Simulation summary

Compound & Space group & Case & Functional & Calculated E$_{gap}$ (HOMO-LUMO) [eV] \\
\hline
Sb$_{4}$Te$_{3}$ & R$\bar{3}$m, #166 & substitutional Y on the Sb site (6-fold site), 1 out of 16 & HSE06 hybrid DFT & 0.111 \\